CuNi2O3 in C2 was studied in r2SCAN+U, where its largest atomic moment equals 1.66 μB and its magnetisation equals 0.00 T. Experimentally, CoO (NaCl type) has an ordered moment of 3.8 μB (for Co, low temperature, type 2 structure, moment 11.5 deg from [001], neutron diffraction). Within r2SCAN+U, CoO in P4_2/mnm is found to have a largest atomic moment of 2.45 μB, a magnetisation of 0.00 T and a lead of parallel spins over the best other order of -54 meV per magnetic atom. Within r²SCAN, ThMnAl in Imma is found to have a largest atomic moment of 3.76 μB, a magnetisation of 0.00 T, a size of the spin polarisation at Fermi level of 0.0 % and a lead of parallel spins over the best other order of -72 meV per magnetic atom. Ba2GdBiO6 in Fm-3m was studied in r²SCAN (remark: the magnetic order is undecided), where its largest atomic moment equals 6.82 μB, its magnetisation equals 0.00 T and its lead of parallel spins over the best other order equals 0.0 meV per magnetic atom. Na2Mn(SO4)F2 in Cmcm was studied in r²SCAN (remark: the magnetic order is undecided), where its largest atomic moment equals 4.15 μB, its magnetisation equals 0.00 T and its lead of parallel spins over the best other order equals 0.0 meV per magnetic atom. K4V7SbO20 in Pc was studied in r2SCAN+U (remark: the magnetic order is undecided), where its largest atomic moment equals 1.42 μB, its magnetisation equals 0.05 T and its lead of parallel spins over the best other order equals 0.0 meV per magnetic atom. TlLaMnO4 in P4/nmm was studied in r2SCAN+rVV10 (remark: the magnetic order is undecided), where its largest atomic moment equals 2.28 μB, its magnetisation equals 0.35 T and its lead of parallel spins over the best other order equals 0.0 meV per magnetic atom. Rb3Co4O8 in P-4 was studied in r2SCAN+U, where its largest atomic moment equals 2.88 μB, its magnetisation equals 0.04 T and its lead of parallel spins over the best other order equals -363 meV per magnetic atom.